Simulation summary

CrRu2Zn (P4/mmm, #123), magnesium dopant on a zinc site (Mg_{Zn}), 25% Mg-doped by hybrid DFT (HSE06) → density of states within about 0.4 eV of the Fermi level 0.412 states/eV per atom
La3Rh2In3 (010) (C2/m, #12), t_film = 7.2 Å by DFT-PBEsol → surface energy 1.18 J/m2
NbIrIn (P-62m), (10-10) surface, 13.3 Å film by PET-OMat-S (machine-learned potential) → surface energy 1.73 J/m2
Hf5N4 (100) (I4/m, #87), t_film = 14.2 Å by hybrid DFT (HSE06) (remark: doubtful: it includes the strain energy of another functional's geometry) → surface energy 2.22 J/m2
ordered InP0.6As0.4 (11-20) (R-3m, #166), t_film = 7.8 Å by DFT (LDA) → work function 4.98 eV
Co2NiGa3 (P4/mmm), (110) surface, 7.9 Å film by DFT-PBEsol → density of states within about 0.2 eV of the Fermi level 0.691 states/eV per atom, spin polarisation near the Fermi level -10.87 %, largest spin moment on one atom 0.595 μB
BaCaPt (100) (P4/nmm, #129), t_film = 7.1 Å by HSE03 (remark: doubtful: it includes the strain energy of another functional's geometry) → surface energy 0.42 J/m2
Fe2Co4Ni3Pd (P1, #1) by DFT-PBEsol → density 9.494 g/cm³, mean distance to the nearest neighbour 2.437 Å, lattice constant a 4.314 Å, lattice constant b 4.993 Å, lattice constant c 5.595 Å, mean distance from Ni to its 12 nearest neighbours 2.503 Å
Au5AgSb (P4/mmm, #123), neutral gold antisite on the silver site (Au_{Ag}), simulation box of 28 atoms by DFT (r2SCAN) → density of states within about 0.4 eV of the Fermi level 0.349 states/eV per atom
BaAg2GaGe (100) (P4/nmm, #129), t_film = 4.5 Å by DFT (r2SCAN) (remark: doubtful) → density of states within about 0.2 eV of the Fermi level 0.366 states/eV per atom
Ti2VSi3 (Amm2) by DFT-PBEsol → elastic Debye temperature 595.7 K
KAg3ZrSe2S2 (Cmm2, #35) by DFT (LDA) → mean electron mass 0.26 m_e
PbSnSSe (P2/m, #10), neutral interstitial lead (Pb_{i}), 32-atom simulation cell, with respect to the elemental phases by DFT-PBEsol → defect formation energy 2.67 eV
Y3Se2 (R-3c), (10-11) surface, 5.7 Å film by DFT (r2SCAN) → mean distance to the nearest neighbour 2.788 Å, distance between the film's outermost nuclei 4.537 Å, shortest distance between two atoms 2.745 Å
HfSe2 (C2/m, #12) by PET-OMat-S+D3(BJ) (machine-learned potential) → bulk modulus 33 GPa
SrRu2GeAs (I4mm, #107), gold dopant on a ruthenium site (Au_{Ru}), substitution level 1/10 by BLYP → density of states within about 0.4 eV of the Fermi level 0.389 states/eV per atom
Sc2S2BrI, neutral iodine-site vacancy (V_{I}) in a sheet, simulation box of 36 atoms by hybrid DFT (HSE06) (remark: doubtful) → work function 4.15 eV
ordered PtS1.5Se0.5 (C2/m, #12) by rev-vdW-DF2 (remark: doubtful) → hole mass (harmonic mean over directions) 0.833 m_e
Hf4Pt4AlInSb2 (I-4, #82) by PET-OMat-S (machine-learned potential) → transverse speed of sound in a polycrystal 2.261 km/s, elastic Debye temperature 271.9 K
LiNbO3-type ZnGeO3, rhenium dopant on a germanium site (Re_{Ge}), substitution level 1/8 by GW (G0W0 from r²SCAN) → theoretical gap between filled and empty levels 2.105 eV
HfZr2S2Te2Se2 (Cm, #8) by rVV10 → volume 27.0 Å³/atom
Ti3AuAl2 (110) (P4/mmm, #123), t_film = 8.0 Å by DFT (r2SCAN) → theoretical band gap 0.00 eV
Ti4CrGa3 (I4/mmm, #139), tantalum dopant on a titanium site (Ta_{Ti}), substitution level 1/16 by r²SCAN+SOC → substitution energy 0.88 eV
Fe5CoNi4 (110) (P4/mmm, #123), t_film = 3.5 Å by DFT (r2SCAN) → density of states within about 0.2 eV of the Fermi level 0.871 states/eV per atom, spin polarisation near the Fermi level -72.69 %, largest spin moment on one atom 3.227 μB
Ga2Al4P3As3 (Pmm2), Sn substituting for Ga (next to 2 As and 2 P), 1 in 4 by DFT (r2SCAN) → theoretical widest gap near the Fermi level 1.324 eV, theoretical gap between filled and empty levels 0.000 eV
InAl2NP2 (I-4m2), neutral Li interstitial, 30-atom cell by DFT (r2SCAN) → largest shift of a host atom 0.228 Å
Pb6S2SeTe3 (010) (C2/m, #12), t_film = 13.2 Å by DFT-PBEsol → electron affinity 3.86 eV
Ba5Ta4O15 (P-3m1), As substituting for O (site 3 of 3), 1 in 15 by hybrid DFT (HSE06) (remark: doubtful) → net spin moment of the cell 0.000 μB, largest spin moment on one atom 0.000 μB
RbCaCl3 (R3c, #161), neutral calcium-site vacancy (V_{Ca}), simulation box of 40 atoms by r²SCAN+D3(BJ) → net spin moment of the cell 2 μB, largest spin moment on one atom 0.239 μB
ordered Nb3Se0.75S0.25 (Fm-3, #202) by GFN1-xTB (tight binding) → density of states within about 0.4 eV of the Fermi level 2.415 states/eV per atom, energy of mixing from Nb3S and Nb3Se in the Pm-3n structure -21.19 meV/atom
YRuSi (100) (P4/nmm, #129), t_film = 6.2 Å by DFT-PBEsol → density of states within about 0.2 eV of the Fermi level 0.741 states/eV per atom
RbCu2VS4 (Ama2, #40), tellurium dopant on a sulfur site (Te_{S}) (next to 2 Cu and 1 V), substitution level 1/16 by DFT (LDA) (remark: doubtful: it includes the strain energy of another functional's geometry) → substitution energy 1.18 eV